First-principles data

When a vacant selenium site (VSe) in orthorhombic AgAlTeSe (I212121, No. 24) is calculated with r2SCAN+rVV10 with HSE06 band edges, the transition level above valence band (+2/0) is 0.51 eV, the transition level below conduction band (+2/0) is 1.56 eV, the transition level above valence band (0/-1) is 1.66 eV and the transition level below conduction band (0/-1) is 0.41 eV. We ran HSE06 hybrid DFT on Nd on Ge's site in Ge3N4 (P31c) (site 6c at 0.08 0.51 0) (remark: further charges may be stable; 4f levels left out) and found that its transition level above valence band (+3/0) is 0.58 eV, its transition level below conduction band (+3/0) is 3.22 eV, its transition level above valence band (0/-1) is 0.87 eV and its transition level below conduction band (0/-1) is 2.92 eV. When the hydrogen interstitial (H_i) in orthorhombic FeSe2 is calculated with r2SCAN with HSE06 band edges, the transition level above valence band (+1/-1) is 1.11 eV and the transition level below conduction band (+1/-1) is 0.48 eV. We ran PBE0 on a vacant oxygen site paired with the hydrogen interstitial (Va_O–H_i) in monoclinic Ga2O3 (remark: the atom fills the vacancy; at or just beyond a band edge in HSE06) and found that its transition level above valence band (+1/-1) is 4.68 eV and its transition level below conduction band (+1/-1) is 0.22 eV. When C on O's site next to Zr on Si's site in alpha-quartz SiO2 (P3221) is calculated with PBE0 (remark: C_O–Zr_Si(+3) has rearranged away from the named sites; C_O–Zr_Si(+3) may not be converged; C_O–Zr_Si(+2) may not be converged), the transition level above valence band (+3/+2) is 1.49 eV. We ran r2SCAN with HSE06 band edges on a vacant niobium site (VNb) in monoclinic ZnZrNb2O8 (P2, No. 3) (1d position, fractional coordinates 0.5, 0.89, 0.5) (remark: further charges may be stable) and found that its transition level above valence band (+3/+2) is 0.89 eV, its transition level below conduction band (+3/+2) is 3.97 eV, its transition level above valence band (+2/+1) is 1.06 eV, its transition level below conduction band (+2/+1) is 3.79 eV, its transition level above valence band (+1/0) is 1.07 eV and its transition level below conduction band (+1/0) is 3.79 eV. When antisite germanium on the mercury sublattice (GeHg) in monoclinic Ag4HgGe2S7 (Cc, No. 9) is calculated with HSE06 hybrid DFT (remark: further charges may be stable), the transition level above valence band (+2/0) is 0.66 eV and the transition level below conduction band (+2/0) is 0.96 eV. We ran r2SCAN with HSE06 band edges on Zr on Sc's site in double perovskite Ba2ScTaO6 (Fm-3m) (remark: further charges may be stable) and found that its transition level above valence band (+1/0) is 4.65 eV and its transition level below conduction band (+1/0) is 0.01 eV.